Compound  Symmetry  Theory  Remark  Formation energy from the elements [eV/atom]
monoclinic Cu2HgTiSSe3  Cm  r2SCAN  -  -0.6
tetragonal Lu2PdAg  P4/mmm  r2SCAN  -  -0.6
tetragonal BaAgC2  P4/mmm  SevenNet-l3i5 (machine-learned potential)  -  1.4
orthorhombic ScAl2B2N5  Imm2  HSE06  -  -1.1
hexagonal Ti2RuAgAl2  P-6m2  PET-OMAD-S (machine-learned potential)  -  -0.4
tetragonal Zr3RhNi2  P4/mmm  SevenNet-l3i5 (machine-learned potential)  -  -0.5
cubic Ti3AuN  Pm-3m  r2SCAN  -  -1.1
Ge2Sn7C  R3m  PBEsol  -  0.4
orthorhombic PbCu2O3  Cmmm  MACE-MPA-0 (machine-learned potential)  -  -0.8
tetragonal Sr4Cd4SiGe3  I4mm  SevenNet-0 (machine-learned potential)  -  -0.4
rhombohedral Lu2N  R-3m  HSE06  -  -1.2
tetragonal InGaAl2N4  P-42m  PBEsol  -  -0.9
tetragonal V4Cr  I4/m  PET-OMat-S (machine-learned potential)  -  0.0
trigonal V6Sn2O  P-3m1  r²SCAN+rVV10  doubtful: it includes the strain energy of another functional's geometry  -0.6
monoclinic Be2Si2BiSb3  C2  MACE-MPA-0 (machine-learned potential)  -  0.2
monoclinic MgSn2  C2/m  LDA  -  0.0
AuSbSn  P4/nmm  r²SCAN+SOC  -  0.1
TiWC2  R3m  PBEsol  -  -0.6
monoclinic In3GaP4  Pm  SevenNet-0 (machine-learned potential)  -  -0.2
monoclinic Cs3At2IBr3Cl3  Cm  PET-MAD-S 1.6+D3(BJ) (machine-learned potential)  -  -1.4
FrCsKLaI6  F-43m  PET-MAD-S 1.6+D3(BJ) (machine-learned potential)  -  -2.0
rhombohedral InPbTe  R-3m  rVV10  -  0.0
rhombohedral SrNiLiGa  R3m  r2SCAN  -  -0.3
cubic LiTiRhPb  F-43m  PET-OMAD-S (machine-learned potential)  -  -0.4
trigonal La3As2P  P-3m1  vdW-DF3-opt2  -  -1.6
orthorhombic Ta2WMoAs4  Amm2  MS1  doubtful: it includes the strain energy of another functional's geometry  -0.3
Co4HfNbSi4  Cmmm  r2SCAN  -  -0.6
monoclinic InGa2Al2P3Sb2  Cm  r²SCAN+D3(BJ)  -  -0.4
tetragonal Sr2AlO4  I4/mmm  SevenNet-0 (machine-learned potential)  -  -2.7
Cr3Si-type V3As  -  r²SCAN+SOC  -  -0.5
orthorhombic FeGa  Cmcm  vdW-DF2  not the ground state  0.2
orthorhombic AgBiSeF2  Cmcm  PBEsol  -  -1.3